Calculated properties

According to PBEsol on HSE06 geometries, Ti on Mg's site next to a vacancy of Mg in MgO (Fm-3m) (charge -2, spin 1, about C2v symmetry, nucleus: Ti with 6 O at 2.09 to 2.21 Å, part of the defect and with the most spin) (remark: transition-metal guests' couplings missed their lab check; much of the isotropic part may be the PAW potential's error; the orbital term is left out, and may be large) has an isotropic ⁴⁷Ti hyperfine coupling a of 29.1 MHz.